r2SCAN+rVV10//rev-vdW-DF2 gives an adlayer of IrCp on Si-terminated IrSi(011) (axes b < a < c) (surface cell area 1.57 nm²) (remark: not checked against measurements) an average formation energy per adsorbate at a coverage of 4.4 nm⁻², relative to bulk Ir and gas-phase CH4 and H2 of 6.17 eV. optB88-vdW//rev-vdW-DF2 predicts that adsorbed layer of H atoms on Si-terminated Mo3Si(110) (surface cell area 1.35 nm²) (remark: not checked against measurements; lies above a mixture of thinner and denser layers in rev-vdW-DF2) has an E_f per adsorbate at 3.0 nm⁻² (average, referenced to H2(g)) of -0.06 eV, an E_f per adsorbate at 5.9 nm⁻² (average, referenced to H2(g)) of -0.09 eV, an E_f per adsorbate at 8.9 nm⁻² (average, referenced to H2(g)) of -0.08 eV and an E_f per adsorbate at 11.8 nm⁻² (average, referenced to H2(g)) of -0.09 eV. RPBE//rev-vdW-DF2 predicts that SiF-covered Ni/Si-terminated NiSi(111) (surface cell area 1.16 nm²) (remark: not checked against measurements; the surface itself rearranges; at best metastable in rev-vdW-DF2) has a ΔE_f per adsorbate at θ = 11.2 nm⁻² (ref. HF(g), SiH4(g), H2(g)) of -0.80 eV. r2SCAN+rVV10//rev-vdW-DF2 gives CH3O/Mo(321) (surface cell area 1.11 nm²) (remark: the surface itself rearranges; at best metastable in rev-vdW-DF2; a forced packing, past saturation) a ΔE_f per adsorbate at θ = 14.4 nm⁻² (ref. CH4(g), H2O(g), H2(g)) of 0.62 eV. rev-vdW-DF2 predicts that an adlayer of OH on Al-terminated γ-TiAl(110) (1.37 nm² cell) (remark: not checked against measurements; the surface itself rearranges) has an average formation energy per adsorbate at a coverage of 15.3 nm⁻², relative to gas-phase H2O and H2 of -1.46 eV, an average formation energy per adsorbate at a coverage of 17.5 nm⁻², relative to gas-phase H2O and H2 of -1.41 eV and an average formation energy per adsorbate at a coverage of 18.3 nm⁻², relative to gas-phase H2O and H2 of -1.34 eV. optB88-vdW//rev-vdW-DF2 predicts that an adlayer of Cp on Si-terminated tetragonal MoSi2(112) (surface cell area 1.65 nm²) (remark: not checked against measurements; the surface itself rearranges) has an average formation energy per adsorbate at a coverage of 5.4 nm⁻², relative to gas-phase CH4 and H2 of 5.68 eV. r2SCAN+rVV10//rev-vdW-DF2 predicts that an adlayer of EtCp on Al/Co-terminated CoAl(110) (1.6 nm² cell) (remark: not checked against measurements; the slab's lower magnetic state isn't used) has an average formation energy per adsorbate at a coverage of 0.6 nm⁻², relative to gas-phase CH4 and H2 of 6.18 eV, an average formation energy per adsorbate at a coverage of 1.3 nm⁻², relative to gas-phase CH4 and H2 of 6.21 eV, an average formation energy per adsorbate at a coverage of 1.9 nm⁻², relative to gas-phase CH4 and H2 of 6.34 eV, an average formation energy per adsorbate at a coverage of 2.5 nm⁻², relative to gas-phase CH4 and H2 of 6.40 eV and an average formation energy per adsorbate at a coverage of 4.4 nm⁻², relative to gas-phase CH4 and H2 of 6.98 eV. optB88-vdW//rev-vdW-DF2 predicts that CH3O adlayer on Si-terminated Mo5Si3(110) (surface cell area 1.01 nm²) (remark: not checked against measurements; the surface itself rearranges; at best metastable in rev-vdW-DF2; may be far too high, as forms that rebuild the surface were set aside) has a ΔE_f per adsorbate at θ = 13.9 nm⁻² (ref. CH4(g), H2O(g), H2(g)) of 1.09 eV. optB88-vdW//rev-vdW-DF2 predicts that CH3C adlayer on Al-terminated Al3Ta(110) (surface cell area 1.4 nm²) (remark: not checked against measurements; lies above a mixture of thinner and denser layers in rev-vdW-DF2) has an average formation energy per adsorbate at a coverage of 5.0 nm⁻², relative to gas-phase CH4 and H2 of 2.14 eV. rev-vdW-DF2 gives Al(CH3)/Ir(111) (surface cell area 1.03 nm²) (remark: not checked against measurements) an average formation energy per adsorbate at a coverage of 9.7 nm⁻², relative to bulk Al and gas-phase CH4 and H2 of -1.27 eV. rev-vdW-DF2 predicts that adsorbed layer of N atoms on Si-terminated CoSi2(111) (surface cell area 1.12 nm²) (remark: not checked against measurements; the surface itself rearranges; at best metastable in rev-vdW-DF2; lies above a mixture of thinner and denser layers in rev-vdW-DF2) has an E_f per adsorbate at 5.4 nm⁻² (average, referenced to N2(g)) of 0.02 eV. RPBE//rev-vdW-DF2 predicts that atomic I adsorbed on Si-terminated RhSi(011) (MnP structure type, axes b < a < c) (surface cell area 1.58 nm²) (remark: not checked against measurements) has an E_f per adsorbate at 0.6 nm⁻² (average, referenced to I2(g)) of -0.91 eV, an E_f per adsorbate at 2.5 nm⁻² (average, referenced to I2(g)) of -1.03 eV, an E_f per adsorbate at 3.8 nm⁻² (average, referenced to I2(g)) of -1.04 eV, an E_f per adsorbate at 5.1 nm⁻² (average, referenced to I2(g)) of -0.97 eV, an E_f per adsorbate at 6.3 nm⁻² (average, referenced to I2(g)) of -0.84 eV and an E_f per adsorbate at 7.6 nm⁻² (average, referenced to I2(g)) of -0.73 eV. r2SCAN+rVV10//rev-vdW-DF2 predicts that a layer of adsorbed NH2 on Si/Ti-terminated C54-phase TiSi2(131) (lattice parameters a < b < c) (surface cell area 1.11 nm²) (remark: not checked against measurements; the surface itself rearranges) has an average formation energy per adsorbate at a coverage of 11.8 nm⁻², relative to gas-phase NH3 and H2 of -0.54 eV. RPBE//rev-vdW-DF2 gives an adlayer of SiH3 on Ru(0001) (1.02 nm² cell) an average formation energy per adsorbate at a coverage of 1.0 nm⁻², relative to gas-phase SiH4 and H2 of -1.96 eV, an average formation energy per adsorbate at a coverage of 5.9 nm⁻², relative to gas-phase SiH4 and H2 of -1.59 eV and an average formation energy per adsorbate at a coverage of 6.9 nm⁻², relative to gas-phase SiH4 and H2 of -1.32 eV. RPBE//rev-vdW-DF2 predicts that an adlayer of atomic H on Al/Cu-terminated θ-CuAl2(101) (surface cell area 1.41 nm²) (remark: not checked against measurements) has an E_f per adsorbate at 0.7 nm⁻² (average, referenced to H2(g)) of -0.17 eV, an E_f per adsorbate at 4.3 nm⁻² (average, referenced to H2(g)) of -0.18 eV, an E_f per adsorbate at 6.4 nm⁻² (average, referenced to H2(g)) of -0.09 eV and an E_f per adsorbate at 21.3 nm⁻² (average, referenced to H2(g)) of 0.13 eV. rev-vdW-DF2 gives CH3C/Ni(111) (surface cell area 0.85 nm²) (remark: not checked against measurements; a forced packing, past saturation) an average formation energy per adsorbate at a coverage of 11.8 nm⁻², relative to gas-phase CH4 and H2 of 2.27 eV and an average formation energy per adsorbate at a coverage of 13.0 nm⁻², relative to gas-phase CH4 and H2 of 2.83 eV. optB88-vdW//rev-vdW-DF2 gives H/PtSi(011), Si-terminated, axes b < a < c (surface cell area 1.58 nm²) (remark: not checked against measurements) an E_f per adsorbate at 0.6 nm⁻² (average, referenced to H2(g)) of -0.64 eV, an E_f per adsorbate at 2.5 nm⁻² (average, referenced to H2(g)) of -0.64 eV, an E_f per adsorbate at 5.1 nm⁻² (average, referenced to H2(g)) of -0.63 eV, an E_f per adsorbate at 7.6 nm⁻² (average, referenced to H2(g)) of -0.39 eV, an E_f per adsorbate at 10.1 nm⁻² (average, referenced to H2(g)) of -0.28 eV and an E_f per adsorbate at 12.7 nm⁻² (average, referenced to H2(g)) of -0.14 eV. optB88-vdW//rev-vdW-DF2 predicts that an adlayer of atomic F on Si-terminated TaSi2(10-12) (1.53 nm² cell) (remark: not checked against measurements) has an E_f per adsorbate at 0.7 nm⁻² (average, referenced to F2(g)) of -3.97 eV, an E_f per adsorbate at 2.0 nm⁻² (average, referenced to F2(g)) of -3.95 eV and an E_f per adsorbate at 5.9 nm⁻² (average, referenced to F2(g)) of -3.97 eV. RPBE//rev-vdW-DF2 gives SiH/Rh(211) (surface cell area 1.07 nm²) an average formation energy per adsorbate at a coverage of 0.9 nm⁻², relative to gas-phase SiH4 and H2 of -2.18 eV, an average formation energy per adsorbate at a coverage of 3.7 nm⁻², relative to gas-phase SiH4 and H2 of -2.08 eV, an average formation energy per adsorbate at a coverage of 5.6 nm⁻², relative to gas-phase SiH4 and H2 of -1.90 eV, an average formation energy per adsorbate at a coverage of 7.5 nm⁻², relative to gas-phase SiH4 and H2 of -1.73 eV, an average formation energy per adsorbate at a coverage of 9.4 nm⁻², relative to gas-phase SiH4 and H2 of -1.61 eV and an average formation energy per adsorbate at a coverage of 11.2 nm⁻², relative to gas-phase SiH4 and H2 of -1.49 eV. optB88-vdW//rev-vdW-DF2 gives an adlayer of CN on Co(0001) (0.85 nm² cell) (remark: not checked against measurements; at best metastable in rev-vdW-DF2) a ΔE_f per adsorbate at θ = 10.6 nm⁻² (ref. CH4(g), NH3(g), H2(g)) of 2.71 eV and a ΔE_f per adsorbate at θ = 11.8 nm⁻² (ref. CH4(g), NH3(g), H2(g)) of 2.88 eV. RPBE//rev-vdW-DF2 gives an adlayer of dmap on Al/Ni-terminated NiAl(110) (1.64 nm² cell, dmap: 1-dimethylamino-2-propoxide) (remark: not checked against measurements) a mean energy of formation per adspecies at a surface density of 0.6 nm⁻², relative to CH4, H2O, NH3 and H2 gases of 5.47 eV, a mean energy of formation per adspecies at a surface density of 1.2 nm⁻², relative to CH4, H2O, NH3 and H2 gases of 5.71 eV, a mean energy of formation per adspecies at a surface density of 1.8 nm⁻², relative to CH4, H2O, NH3 and H2 gases of 5.76 eV, a mean energy of formation per adspecies at a surface density of 2.4 nm⁻², relative to CH4, H2O, NH3 and H2 gases of 6.10 eV, a mean energy of formation per adspecies at a surface density of 3.0 nm⁻², relative to CH4, H2O, NH3 and H2 gases of 6.08 eV and a mean energy of formation per adspecies at a surface density of 4.3 nm⁻², relative to CH4, H2O, NH3 and H2 gases of 6.46 eV. r2SCAN+rVV10//rev-vdW-DF2 gives an adlayer of acac on Al-terminated RuAl(100) (1.61 nm² cell, acac: acetylacetonate) (remark: not checked against measurements; lies above a mixture of thinner and denser layers in rev-vdW-DF2) a ΔE_f per adsorbate at θ = 1.2 nm⁻² (ref. CH4(g), H2O(g), H2(g)) of 3.50 eV, a ΔE_f per adsorbate at θ = 1.9 nm⁻² (ref. CH4(g), H2O(g), H2(g)) of 3.48 eV and a ΔE_f per adsorbate at θ = 4.3 nm⁻² (ref. CH4(g), H2O(g), H2(g)) of 4.21 eV. RPBE//rev-vdW-DF2 predicts that atomic carbon adsorbed as a layer on N/Ti-terminated TiN(100) (surface cell area 1.07 nm²) (remark: not checked against measurements; the surface itself rearranges; at best metastable in rev-vdW-DF2) has an average formation energy per adsorbate at a coverage of 7.5 nm⁻², relative to gas-phase CH4 and H2 of 3.67 eV. RPBE//rev-vdW-DF2 predicts that N(CH3)2-covered Al/Sc-terminated Al3Sc(111) (surface cell area 1.16 nm²) (remark: not checked against measurements; the surface itself rearranges; at best metastable in rev-vdW-DF2; may be far too high, as forms that rebuild the surface were set aside) has a ΔE_f per adsorbate at θ = 6.9 nm⁻² (ref. CH4(g), NH3(g), H2(g)) of 3.21 eV.